- triclinic Au2SiS3 (#2), gap: HSE06, wavelength: 589, thickness: 500: r2SCAN+rVV10 with independent particles and HSE06's gap, at 589 nm refractive index n at 589 nm (below the direct band gap) 2.47, birefringence at 589 nm (if below the direct band gap) 0.142
- cubic C53O (#216): HSE calculated bandgap energy 1.48 eV
- Tm2Hf2O7 (P1): HSE low-frequency dielectric constant 17.1
- tetragonal SrPd2As2(112) slab (#139): r²SCAN surface formation energy 0.69 J m⁻²
- monoclinic Sr12GdBi10Cu12ScS36 (#6): r²SCAN modulus of rigidity (G) 29 GPa, Young's modulus 74 GPa
- monoclinic Ba7Ca8ZnO16 (#4): r2SCAN0 crystallographic density D_x 4.89 g/cm³
- monoclinic Rb2Zn2O3 (#14): HSE V/N 16.0 A^3/atom
- monoclinic CuTaO3 (#12): r²SCAN formation enthalpy -2.27 eV/atom
- monoclinic Li4Ni(PO4)2 (#14): r2SCAN+U V/N 10.7 A^3/atom
- orthorhombic Ag3Sn: r²SCAN magnetization M 0.00 μ_B/atom
- monoclinic Ca9Lu2O12(10-1) slab (#12): r²SCAN surface formation energy 0.86 J m⁻²
- AgBi8Sc7(BO3)16 (P1): r2SCANh calculated band gap in the presence of spin-orbit coupling 1.44 eV, crystallographic density D_x 5.51 g/cm³, E_compound − E_competing phases 21 meV per atom
- monoclinic AgBiMnTeO6(10-2) slab (#4), slab: large: the study of adsorption in HSE06+D4 (starting from r2SCAN's structures) energy of adsorption of CO from the D4-corrected HSE06 hybrid functional -0.74 eV
- AgO (I41/a), (321) surface: r²SCAN (remark: may be polar) surface formation energy 0.92 J m⁻²
- orthorhombic LiGaSiO4 (#74): r²SCAN bulk elastic modulus 170 GPa
- trigonal RaBaPt (#156): r2SCAN+rVV10 crystallographic density D_x 6.72 g/cm³, E_compound − E_competing phases -1 meV per atom, energy of cohesion 3.97 eV/atom, electronic density of states at the Fermi level N(E_F) 0.42 per eV per atom
- tetragonal Ta2Fe2Ru3 (#139): r²SCAN magnetization M 1.05 μ_B/atom
- monoclinic IrTaO4 (#15): HSE V/N 11.3 A^3/atom
- monoclinic La3V2O7 (#12), point defect v(O)[0]: r²SCAN total magnetic moment change ΔM upon vacancy formation 0.00 Bohr magnetons
- trigonal MgTi6C3O6(0001) slab (#162): r²SCAN surface formation energy 0.95 J m⁻²
- orthorhombic NbTlB (#63): r²SCAN formation enthalpy -0.23 eV/atom
- B2 MnNi (Pm-3m): r²SCAN maximum local magnetic moment 3.78 Bohr magnetons, magnetic polarization J 2.25 T, modulus of the electron spin polarization P(E_F) 39 %, energy advantage of parallel spin alignment over the best alternative arrangement 139 meV per magnetic atom
- rhombohedral Ru5Os3PdPt(0001) slab (#160): RPBE (remark: relaxed again to a volume 9% larger than its try's) E_ad of H using RPBE -0.18 eV
- tetragonal RbHgI3 (#123): r2SCAN+rVV10 crystallographic density D_x 5.66 g/cm³, E_compound − E_competing phases 25 meV per atom, energy of cohesion 2.06 eV/atom